formula  space group  case  functional  remark  work function Φ [eV]
Co₂Ni₂Cu  -  (101̄0)-oriented slab, about 8 Å thick (on the ordered crystal's own axes), with Pd for the outermost Ni  HSE12s  doubtful  3.97
Au₃In₄Bi₃  P3m1  (112̄0) facet, 6.7 Å film  PBEsol  -  4.20
Pd₃Ag₄  Immm  (0 1 0) facet, 9.9 Å film  HSE06  -  4.57
AlNbC₂  R3̄m  (112̄0) facet, 9.3 Å film  mBEEF  -  4.40